Calculated properties

## solid Rh(C12H21Si)(C5H11Si)2 (C12H21Si has SMILES Cc1c(C)c([Si](C)(C)C)[c-](C)c1C, C5H11Si has SMILES [CH-]=C[Si](C)(C)C), molecular crystal, space group P212121, 4 formula units per primitive cell
rev-vdW-DF2 results
mean Rh-C bond length: 2.207 Å
shortest intermolecular C-H contact: 2.50 Å
shortest intermolecular H-H contact: 2.18 Å
shortest intermolecular Si-H contact: 3.27 Å